{"formula": "zinc-blende CdTe", "case": "In_Cd–V_Cd, charge -1, atom: Te with 1 In at 2.77 Å and 2 Cd at 2.83 Å, 2.6 Å from the defect", "xc": "PBEsol ΔSCF on r2SCAN geometries", "remark": "such values missed their lab check, which had only other elements", "core-level Te 3d binding-energy shift (relative to the perfect crystal) [eV]": -0.29}
{"formula": "fcc Cu Σ11 (113)[1-10] symmetric tilt grain boundary containing Fe solute", "case": "one solute atom per 0.85 nm²", "xc": "DFT-r2SCAN", "remark": "only its sign was checked against measurements", "Rice-Wang change in the work of separation per solute atom (negative if embrittling) (solute at its most stable site on either fracture surface) [eV]": -0.04, "change in the work of separation per area (solute at its most stable site on either fracture surface) [J/m²]": -0.01}
{"formula": "AuAl2", "sg": "Fm-3m", "case": "one B atom captured by the Al monovacancy", "xc": "RPBE on rescaled r2SCAN geometries", "remark": "not checked against measurements; the lowest interstitial has a host atom off its site, which may take a high barrier to reach", "log10 of the vacancies per host atom needed to trap half of the B (100 °C)": -28.2, "log10 of the vacancies per host atom needed to trap half of the B (400 °C)": -15.7, "log10 of the vacancies per host atom needed to trap half of the B (800 °C)": -9.9}
{"formula": "an O vacancy near the interface of amorphous La2O3 on amorphous SiO2", "case": "3.1 Å into the amorphous La2O3 from interface 1, at a site bonded to 4 La", "xc": "HISS", "remark": "one site in one model; the glass itself may hold the carrier; the same calculation in HSE06 missed its lab check", "transition level above valence band of amorphous La2O3 (+1/0) [eV]": 4.65}
{"formula": "Mo at the Σ3 (112)[1-10] symmetric tilt grain boundary (coherent twin) in bcc W", "case": "1.36 solute atoms per nm²", "xc": "DFT-PBEsol", "remark": "the same calculation in r2SCAN missed its lab check", "segregation energy from its most stable site in bulk W (negative if bound) (most stable site) [eV]": -0.04}
{"formula": "Cl-substituted InP (F-43m, 3.12% Cl occupancy on the P site, 6.1×10²⁰ cm⁻³)", "case": "periodic array of neutral dopants, at the undoped r2SCAN+rVV10 lattice, site symmetry m, no spin-orbit coupling", "xc": "LAK on r2SCAN geometries", "remark": "not checked against measurements; the host is distorted throughout the cell", "shift on doping of the lowest level into which the valence band edge splits [eV]": -0.203, "spectral weight of the lowest level into which the valence band edge splits [%]": 14, "shift on doping of the second-lowest level into which the valence band edge splits [eV]": -0.081, "spectral weight of the second-lowest level into which the valence band edge splits [%]": 60, "shift on doping of the third-lowest level into which the valence band edge splits [eV]": 0.211, "spectral weight of the third-lowest level into which the valence band edge splits [%]": 17}
{"formula": "Mo2C", "sg": "Pbcn", "case": "Cr migration by the vacancy mechanism, on Mo's site, paired with a vacancy of Mo, axes a < c < b", "xc": "RPBE on r2SCAN geometries", "magnetic moment of Cr (at the transition state) [μB]": 1.48}
{"formula": "aminated m-HfO2(001) (3.8 μ-NH2 nm⁻², 3.8 μ-OH nm⁻²)", "case": "C atom (in C8H25HfN4; bonded to 3 H and N; one of 8 alike) of reacted Hf(NMe2)4 (turned into C8H25HfN4 (with H from the slab, on N and O)), coverage 0.95 per nm²", "xc": "HSE06 ΔSCF on r2SCAN+rVV10 geometries", "remark": "its lab check passed, but had no case like this; the surface is metastable, as it has a lower form; other products may be lower", "core-level C 1s binding energy (from the vacuum level of the adsorbate-free surface, calibrated to one measured line) [eV]": 289.62}
{"formula": "amorphous In-Ga oxide (In:Ga = 1:1)", "case": "O atom (bonded to 2 In and 1 Ga; 3.73 Å from the defect) at an O vacancy with one H 3.2 Å away (charge -1; as H on metal; the missing O was bonded to 3 In and 1 Ga; the metals nearest to the vacant site are Ga at 1.7 Å, In at 1.8 Å, In at 2.5 Å, Ga at 3.6 Å and Ga at 3.7 Å)", "xc": "DFT-r2SCAN", "remark": "such values missed their lab check; a learned potential made the glass; metals trap two of the electrons, and in HSE06 such forms are almost never as stable as charge +1", "quadrupole coupling C_Q of ¹⁷O [MHz]": 3.78, "field-gradient asymmetry η": 0.34}
{"formula": "the reaction MoO2I* → MoO2* + I* on Si-terminated Mo5Si3(110)", "xc": "optB88-vdW//rev-vdW-DF2", "remark": "this method puts whole depositions too far uphill", "reaction energy (each species adsorbed separately) [eV]": 0.07}
{"formula": "a-InGaO (In:Ga = 1:5)", "case": "O atom (bonded to 1 In and 2 Ga; 2.31 Å from the defect) at an O vacancy holding two H (charge 0; as two H on metals; the missing O was bonded to 1 In and 2 Ga; nearest metals Ga at 2.0 Å, In at 2.0 Å, Ga at 2.4 Å, Ga at 3.0 Å and Ga at 3.2 Å)", "xc": "HSE06 on r2SCAN geometries", "remark": "such values missed their lab check; a learned potential made the glass", "quadrupole coupling C_Q of ¹⁷O [MHz]": 5.38}
{"formula": "bixbyite In2O3", "sg": "Ia-3", "case": "Hf_In–V_In, charge -1, spin 1/2, on the In site with 6 O at a mean 2.18 Å and the In site with 6 O at a mean 2.19 Å, about C1 symmetry, nucleus: O with 4 In at 2.16 to 2.22 Å, 2.66 Å from the atom with the most spin", "xc": "r2SCAN on HSE06 geometries", "remark": "this charge is never the stable one; the sign means little, as η is near 1", "quadrupole coupling eQVzz/h of ¹⁷O [MHz]": -1.46}
{"formula": "θ-Al2O3", "case": "Ga_Al–N_O, charge 0, spin 1/2, on the Al site with 4 O at a mean 1.77 Å and the O site with 3 Al at a mean 1.79 Å, about C1 symmetry, nucleus: Al with 3 O at 1.75 to 1.79 Å and 1 N at 1.82 Å, 1.82 Å from the atom with the most spin", "xc": "r2SCAN on HSE06 geometries", "quadrupole coupling eQVzz/h of ²⁷Al [MHz]": 4.89, "net spin on the atom (in its Voronoi cell) [electrons]": 0.002}
{"formula": "bilayer In2S3 in the α-In2Se3 structure, fourfold sides facing inward, on the sliding path from AcBbA BcCaB to AcBbA CaAbC stacking", "case": "under a vertical pressure of 1 GPa, sites lettered from the bottom, anions in capitals", "xc": "rev-vdW-DF2", "remark": "not checked against measurements; a layer's own planes slip at some shifts, so it may keep its form only by symmetry; this method probably binds layers somewhat too strongly; a change to the β form may be easier than sliding", "sliding barrier [meV per unit cell]": 31.05, "sliding barrier per area [meV/Å²]": 2.369}
{"formula": "bond scission of adsorbed CHCHO that gives C2H2* and O* on rhodium (100)", "xc": "optB88-vdW//rev-vdW-DF2", "remark": "the same calculation in rev-vdW-DF2 missed its lab check", "activation barrier from the adsorbed reactant [eV]": 1.14}
{"formula": "a shorted capacitor of wurtzite ZnO (0001) between W(110) electrodes", "case": "8 cation planes thick, bcc W strained to fit the film, single domain, planes counted from the interface that the polarization points away from", "xc": "r2SCAN+rVV10", "remark": "not checked against measurements; an interface reacted", "mean cation Bader charge in cation plane 7 [e]": 1.19, "mean cation Bader charge in cation plane 8 [e]": 0.62}
{"formula": "wurtzite Al0.67Sc0.33N(0001) capacitor with short-circuited Mo(110) electrodes", "case": "8 cation planes thick, ordered alloy with zigzag chains of the rarer cation, bcc Mo strained to fit the film, abrupt single-domain model, polarized from bottom to top, with one N vacancy in the layer of cation plane 2 from the bottom, one per 83 Å², neutral cell", "xc": "RPBE on r2SCAN+rVV10 geometries", "remark": "not checked against measurements", "vacancy formation energy (relative to N2 at 0 K, uncorrected) [eV]": 3.38}
{"formula": "a-GaZnO (Ga:Zn = 1:2)", "case": "O atom (bonded to 1 Ga and 3 Zn; 2.74 Å from the defect) at interstitial H (charge -1; as H on metal; nearest metals Zn at 1.6 Å, Zn at 1.7 Å, Zn at 2.0 Å, Zn at 2.7 Å and Zn at 3.4 Å)", "xc": "DFT-r2SCAN", "remark": "not checked against measurements; a learned potential made the glass; usually not the lowest form at this charge; without the cell's charged background, about 0.2 eV higher per unit of positive charge; with the core hole its sign may differ", "initial-state O 1s binding-energy shift (relative to its element's mean in the defect-free film) [eV]": -0.35, "initial-state O 1s binding-energy shift (relative to the same atom without the defect) [eV]": -0.35}
{"formula": "Co", "sg": "Fm-3m", "case": "A-type step on the (111) surface, unreconstructed, one layer high, from the vicinal (557) surface with terraces 12.0 Å wide, mean over the Co atoms with 9 neighbours within 2.94 Å", "xc": "DFT-PBEsol", "outward displacement from the bulk site (normal to the vicinal surface) [Å]": -0.04, "mean change in its bond lengths from the bulk [%]": -0.9, "centre of its occupied d states (relative to the Fermi level) [eV]": -2.08, "atomic magnetic moment [μB]": 1.71}
{"formula": "amorphous SiO2 with a monoclinic HfO2(001) overlayer", "case": "O atom (bonded to 2 Si at 1.62 to 1.63 Å with an angle of 146°; 4.3 Å from the defect's centre; 3.6 Å into the amorphous SiO2 from the interface) at an O vacancy (charge +2; 6.2 Å into the amorphous SiO2 from the interface) in a stack", "xc": "HSE06 ΔSCF", "remark": "atoms' shifts narrowly missed their lab check; one small model of the interface; includes a wider rearrangement of the stack; atoms move off their sites; not converged with the cell's size", "core-level O 1s binding-energy shift (relative to the same atom without the defect) [eV]": 0.68}
{"formula": "single Cs atom on free-standing monolayer 1H-TaS2 with one S of the top layer substituted by O", "case": "where it lands from below", "xc": "rev-vdW-DF2", "remark": "the same calculation in r2SCAN+rVV10 missed its lab check", "height above the sheet's mid-plane [Å]": -4.30}
{"formula": "reaction SiH2Cl2* → SiH2Cl* + Cl* on Si-terminated C54-TiSi2(111) precovered with 3.9 (Cp) per nm²", "case": "1.82 nm² cell", "xc": "r2SCAN+rVV10//rev-vdW-DF2", "remark": "the same calculation in rev-vdW-DF2 missed its lab check on clean surfaces' barriers; the layer has a lower arrangement that the search missed; the barrier may be too high, as the path starts above the reactants' lowest state; only an estimate, as no saddle converged; it binds differently on the clean surface; the clean surface's cell may differ in width; the clean surface's value is doubtful; further bonds break past the saddle", "energy of the transition state less that on the clean surface, both relative to the gas [eV]": 1.18}
{"formula": "elementary step CH3CH2OH* ⟶ CH3CHOH* + H* on a Ru(0001) surface precovered with trimethylenemethane, C(CH2)3, at 2.9 nm⁻²", "case": "1.02 nm² cell, tmm: trimethylenemethane", "xc": "harmonic transition-state theory on rev-vdW-DF2", "remark": "this method missed its lab check on clean surfaces' barriers", "log10 of the forward rate constant in s⁻¹ (200 °C)": -1.7, "log10 of the forward rate constant in s⁻¹ (300 °C)": 0.4, "log10 of the forward rate constant in s⁻¹ (400 °C)": 1.9, "log10 of the backward rate constant in s⁻¹ (300 °C, per site at unit coverages)": 5.8, "log10 of the reaction probability per collision from the gas (300 °C, if the layer doesn't block it)": -12.6}
{"formula": "low-cristobalite SiO2(101) (single-silanol coverage: 4.9 nm⁻²)", "case": "band of the Si-O stretch of OH bonded to Si (mixed with the motion of the slab's own bonds; the higher in wavenumber of 2 such; 2 modes per cell) at the reacting site before the step O-HfCl3* + HCOOH → O-HfCl2(O2CH)* + HCl (earlier: HfCl4 binds at O-H and loses Cl as HCl), 1.6 nm² cell", "xc": "r2SCAN+rVV10", "remark": "such values missed their lab check in r2SCAN+rVV10", "harmonic wavenumber of the band's lowest mode [cm-1]": 967, "harmonic wavenumber of the band's highest mode [cm-1]": 988, "harmonic wavenumber (as seen by a field normal to the surface) [cm-1]": 973, "harmonic wavenumber (as seen by a field parallel to the surface) [cm-1]": 984}
{"formula": "gaseous CH2Cl2", "case": "name: dichloromethane", "xc": "binary-encounter-Bethe (BEB) theory on G0W0 levels//ωB97X-D3(BJ)", "remark": "not checked against measurements", "total electron-impact ionization cross section at 12 eV [Å²]": 0.0766, "total electron-impact ionization cross section at 15 eV [Å²]": 1.21, "total electron-impact ionization cross section at 20 eV [Å²]": 3.40, "total electron-impact ionization cross section at 30 eV [Å²]": 6.53, "total electron-impact ionization cross section at 50 eV [Å²]": 9.06, "total electron-impact ionization cross section at 70 eV [Å²]": 9.50}
{"formula": "Al3Sc", "sg": "Pm-3m", "case": "randomly placed Ga atoms on Al sites, 25.0 per 100 lattice sites, or 33% of the Al sites", "xc": "r2SCAN on PBEsol geometries", "rough share of the projected density of states at the Fermi level (on Sc) [%]": 57, "rough share of the projected density of states at the Fermi level (on Al) [%]": 16, "rough share of the projected density of states at the Fermi level (on Ga) [%]": 26}
{"formula": "bare (111)-oriented iridium surface", "case": "ordered monolayer of the phosphonic acid C6H7O3P (R-PO(OH)2 → RPO3* + H2, R = phenyl)", "xc": "r2SCAN+rVV10 on rev-vdW-DF2 geometries", "remark": "this kind of calculation missed its lab check", "packing density with the lowest energy per molecule (out of 3.93, 4.49 and 5.24) [molecules/nm²]": 5.24}
{"formula": "zinc-blende ZnSe", "sg": "F-43m", "case": "In_Zn–H_i, charge 0, C3v symmetry, local vibrational mode: the highest of 2, mainly a stretch of In-H", "xc": "DFT-r2SCAN", "isotope shift of the harmonic wavenumber (D in place of the defect's H) [cm-1]": -440.3, "harmonic H/D wavenumber ratio (D in place of the defect's H)": 1.409}
{"formula": "4H-SiC", "case": "Ge_Si–V_C, on the hexagonal site of Si and the quasi-cubic site of C, net spin 0 μB at charge +2 and 1 μB at charge +1", "xc": "DFT-r2SCAN", "remark": "this method missed its lab check", "transition level above valence band (+2/+1) [eV]": 1.19, "transition level below conduction band (+2/+1) [eV]": 1.42}
{"formula": "free-standing ZrO2 slab (parent phase: monoclinic P21/c, orientation: (-111), cation layers: 6)", "case": "bare, doped with 1 Zn for Zr and 1 O vacancy per 44 Å² cell, dopants in the second cation layer", "xc": "LDA on r2SCAN+rVV10 geometries", "remark": "the same calculation in r2SCAN+rVV10 missed its lab check", "segregation energy from the film's middle (negative if favorable) [eV per Zn]": -0.605}
{"formula": "atomic Cl adsorbed on Ru/Si-terminated CsCl-type RuSi(110) precovered with 16.5 Ru per nm²", "case": "0.97 nm² cell", "xc": "optB88-vdW//rev-vdW-DF2", "remark": "the same calculation in rev-vdW-DF2 missed its lab check on clean surfaces; the surface itself rearranges; the program warned about an electronic state", "adsorption energy (negative if bound) [eV]": -4.12, "change in adsorption energy from the clean surface (positive if weaker) [eV]": -1.13}
{"formula": "Al vacancy near the heterointerface of Al0.5Ga0.5N grown pseudomorphically on GaN(0001)", "case": "1.6 Å into the Al0.5Ga0.5N from interface 1, the Ga face, (0001), of GaN against Al0.5Ga0.5N, at a site bonded to 4 N", "xc": "HISS", "remark": "one site in one model; a broken-symmetry spin state; the same calculation in HSE06 missed its lab check", "effective correlation energy U (charge 0) [eV]": 0.24}